RuGe in P6/mmm, on the lattice of FeGe by AM05 => magnetization M 0.14 Bohr magnetons per atom
HfTiAu2 in C2/m, +3.6% uniaxial strain along [100], other dimensions held by HISS => magnetization M 0.41 Bohr magnetons per atom
GaGeMn₆ in P4/mmm, #123, biaxially strained by -1% in the (100) plane by HSE => magnetization M 1.00 Bohr magnetons per atom
β-O in R-3m, at 0.5 GPa by r²SCAN+D3(BJ)+SOC => magnetization M 1.00 Bohr magnetons per atom
CrN₄Ti₄ in I4/m, #87 by PBEsol+SOC => magnetization M 0.07 Bohr magnetons per atom
AlMn₃Ta₂ in Cmmm, #65, (001) in-plane biaxial strain of +2.4%, no out-of-plane cell relaxation by GGA-PBEsol => magnetization M 0.30 Bohr magnetons per atom
TaVSSe3 in P3m1, on the lattice of TaSnSSe3 by optB88-vdW => magnetization M 0.19 Bohr magnetons per atom
Fe₅Tl in P4/mmm, #123 by optPBE-vdW => magnetization M 2.07 Bohr magnetons per atom
Ru2CoAl2 in I4/mmm by HSE => magnetization M 0.55 Bohr magnetons per atom
Fe₃Hf₄Pt in Pmmm, #47, ferromagnetic (100) planes stacked antiferromagnetically by r²SCAN => magnetization M 0.00 Bohr magnetons per atom
MnCo2Sn in Fm-3m, +1.5% biaxial strain in the (111) plane, other dimensions held by GGA-PBEsol => magnetization M 1.26 Bohr magnetons per atom [expt.: unstrained MnCo2Sn (Fm-3m): saturation moment per atom = 1.27 μB]
AgCuFePt in I-4m2, #119 by vdW-DF2 => magnetization M 0.82 Bohr magnetons per atom